## orthorhombic Ir3Pt3Rh2 in C222, orthorhombic
GGA-PBEsol results
DOS within ~0.4 eV of EF: 1.253 states/eV per atom
GH: 166.0 GPa
VRH Young's modulus: 426.1 GPa
highest phonon frequency at q = 0 for the cell used in the calculation: 228.0 cm⁻¹
energy of mixing ΔE_mix (reference states: RhPt3 and RhIr3, both in space group I4/mmm): 30.98 meV/atom
Hill-averaged Poisson ratio: 0.284

## triclinic HfSe2TaTe2 in P-1, triclinic, Se_Te (q = 0) (next to 1 Hf and 2 Ta), 24-atom simulation cell
optPBE-vdW results
DOS within ~0.4 eV of EF: 0.475 states/eV per atom

## Nb5Si3 in P63/mcm, Hf substituting for Nb (8-fold site), 10% Hf
r2SCAN-L results
DOS within ~0.4 eV of EF: 0.745 states/eV per atom

## monoclinic Al4Au8Ca in C2/m, monoclinic
r2SCAN+SOC results
DOS within ~0.4 eV of EF: 0.294 states/eV per atom

## monoclinic C6Nb3V2W in Pm, monoclinic, v_Nb (q = 0) (site 1 of 3), 24-atom simulation cell
HSE results
DOS within ~0.4 eV of EF: 0.306 states/eV per atom

## cubic PtSnTa6 in Pm-3, cubic, Pt_Sn (q = 0), 32-atom simulation cell
vdW-DF-cx results
DOS within ~0.4 eV of EF: 1.011 states/eV per atom

## trigonal C4MoNbSi2 in P3m1, trigonal
GGA-PBEsol results
DOS within ~0.4 eV of EF: 0.463 states/eV per atom

## cubic GaHfMgRh in F-43m, cubic, In_Ga, site fraction 1/8
r2SCAN+SOC results
DOS within ~0.4 eV of EF: 0.427 states/eV per atom

## tetragonal CuGa2Ta in P4/mmm, tetragonal, Hg_Ga, site fraction 1/16
GGA-PBEsol results
DOS within ~0.4 eV of EF: 0.242 states/eV per atom

## cubic Mo6PbRh in Pm-3, cubic
GGA-PBEsol results
DOS within ~0.4 eV of EF: 0.823 states/eV per atom
energy of mixing ΔE_mix (reference states: Mo3Rh and Mo3Pb, both in space group Pm-3n): 18.71 meV/atom

## Zr6RuTe2 in P31m, Se substituting for Te, 1 in 6
r2SCAN+SOC results
DOS within ~0.4 eV of EF: 0.728 states/eV per atom

## Zr5Sb3S in P-31m, neutral Zr vacancy (17-fold site), 54-atom cell
HSE results
DOS within ~0.4 eV of EF: 0.453 states/eV per atom

## trigonal Al6CoGe2 in P31m, trigonal, V_Ge (q = 0), 27-atom simulation cell
GGA-PBEsol results
DOS within ~0.4 eV of EF: 0.328 states/eV per atom

## monoclinic CoIrTa10 in C2/m, monoclinic
r²SCAN results
DOS within ~0.4 eV of EF: 0.698 states/eV per atom
spin polarization near EF: 4.40 %
max. atomic spin moment ms: 1.454 μ_B
energy of mixing ΔE_mix (reference states: Ta5Ir and Ta5Co, both in space group Cmmm): 3.011 meV/atom

## hexagonal Al3Ba5Ga2Sn in P-6m2, hexagonal, V_Sn (q = 0), 44-atom simulation cell
r2SCAN+SOC results
remark: doubtful
DOS within ~0.4 eV of EF: 0.344 states/eV per atom

## cubic Nb4O12Sr3 in Im-3, cubic, W_Nb, site fraction 1/8
DFT-LDA results
DOS within ~0.4 eV of EF: 0.195 states/eV per atom

## orthorhombic ordered ScSe0.25S0.75 in Cmmm, orthorhombic, S_Se (q = 0), 32-atom simulation cell
r2SCAN+SOC results
DOS within ~0.4 eV of EF: 0.494 states/eV per atom

## Zr5TiC6 in P-1
GGA-PBEsol results
remark: doubtful: it relaxed to a cell whose proportions differ from the given one's by over 8%
DOS within ~0.4 eV of EF: 0.160 states/eV per atom

## PtIn2 in Fm-3m
GGA-PBEsol results
DOS within ~0.4 eV of EF: 0.413 states/eV per atom

## tetragonal AuPtSc in I4mm, tetragonal, Ti_Sc, Ti doping level: 20%
r2SCAN+D3(BJ) results
DOS within ~0.4 eV of EF: 0.430 states/eV per atom

## tetragonal Cu4PdPt4 in I4/mmm, tetragonal, H_i (q = 0), 27-atom simulation cell
GGA-PBEsol results
DOS within ~0.4 eV of EF: 0.751 states/eV per atom

## Mg2Ti4CN in P-3m1, P substituting for C, 1 in 4
r²SCAN results
DOS within ~0.4 eV of EF: 0.626 states/eV per atom

## orthorhombic C3GeSi in Imm2, orthorhombic, B_C (next to 3 C), site fraction 1/30
r²SCAN results
DOS within ~0.4 eV of EF: 0.078 states/eV per atom

## rhombohedral Ca2Rh3Zn in R-3m, rhombohedral, Li_Zn, site fraction 1/4
r2SCAN+SOC results
DOS within ~0.4 eV of EF: 0.815 states/eV per atom

## tetragonal Al2CaZn2 in I4/mmm, tetragonal, V_Ca (q = 0), 25-atom simulation cell
GGA-PBEsol results
DOS within ~0.4 eV of EF: 0.388 states/eV per atom

## Sc2Pd9Te in P4/mmm
HSE results
DOS within ~0.4 eV of EF: 0.364 states/eV per atom

## Fe3O4 in I41/amd, Re substituting for Fe (6-fold site), 1 in 12
r2SCAN+rVV10 results
remark: doubtful
DOS within ~0.4 eV of EF: 0.476 states/eV per atom
spin polarization near EF: -99.98 %
total spin moment ms of the cell: 47 μ_B
max. atomic spin moment ms: 3.903 μ_B

## monoclinic S7SeSn2W2 in Cm, monoclinic
HSE03 results
DOS within ~0.4 eV of EF: 0.242 states/eV per atom

## AlB2-type B2Ti, Re_Ti, site fraction 1/8
HSE results
DOS within ~0.4 eV of EF: 0.198 states/eV per atom

## RuCo2Ni3Al6 in Pmm2, Cu substituting for Ni (next to 8 Al, 5 Ni and 1 Ru), 1 in 6
r²SCAN results
DOS within ~0.4 eV of EF: 0.328 states/eV per atom
spin polarization near EF: 12.11 %
total spin moment ms of the cell: 2.986 μ_B
max. atomic spin moment ms: 0.981 μ_B

## tetragonal GaGe3Ni4Sc2 in P-4m2, tetragonal, Zn_Ge (4-fold site), site fraction 1/12
r2SCAN+SOC results
DOS within ~0.4 eV of EF: 0.616 states/eV per atom

## θ-NTa, Ti_Ta, site fraction 1/18
r2SCAN+SOC results
DOS within ~0.4 eV of EF: 0.225 states/eV per atom